When aqueous [La(C6H5O2)(H2O)8]²⁺ (tricapped trigonal prismatic, singlet, ligand bound by 1 phenolic O, protonated at phenolic O; ligand, in any protonation state: catecholate) is calculated with ωB97M-V/SMD//B3LYP-D4 with no outer waters, the WBI(La–O), ligand phenolic group is 0.44, the minimum La–water Wiberg bond order is 0.16 and the largest La–O(water) Wiberg bond index is 0.25.